First-principles data

When In2Al3PAs4 (space group I-4m2) (at 6 GPa) is calculated with r2SCAN meta-GGA (remark: without LO-TO splitting), the highest phonon wavenumber at q = 0 (without LO–TO splitting) is 441 cm^-1.
When CdGaSbS (space group R3m, #160) is calculated with PET-MAD-S 1.6 (machine-learned potential), the formation energy per atom is -0.51 eV per atom.
When SrPdMnGe2 (space group F222, #22) is calculated with HISS, the net magnetic moment μ is 0.88 Bohr magnetons per atom.
When Ga3InP3Sb (space group Amm2, #38) is calculated with WC, the average volume per atom is 23.6 Å3/atom.